At the HSE06 level, Rb2Pd(CN)4 (P-1) (remark: without LO-TO splitting) shows a highest optical phonon frequency at Γ of 2260 cm-1.